First-principles data

amorphous In-Ga-Zn oxide (In:Ga:Zn = 1:1:4), O atom (bonded to 1 In and 3 Zn; 2.95 Å from the defect) at an O vacancy (charge +2; the missing O was bonded to 2 In and 2 Zn; nearest metals Zn at 2.4 Å, In at 2.4 Å, In at 2.4 Å, Zn at 2.9 Å and Zn at 3.4 Å) / DFT (r2SCAN) (remark: not checked against measurements; a learned potential made the glass; without the cell's charged background, about 0.2 eV higher per unit of positive charge; with the core hole its sign may differ) / initial-state chemical shift of the O 1s binding energy from its mean in the defect-free film: 0.12 eV / O 1s BE shift (initial state only, same atom, defective minus pristine): 0.31 eV
H-transfer step from adsorbed W(CH3)2 to the W(110) surface, W(CH3)2* → W(CH2)(CH3)* + H* / r²SCAN+rVV10//rev-vdW-DF2 (remark: this method puts whole depositions too far uphill) / ΔE of reaction with adsorbates at infinite separation: -0.32 eV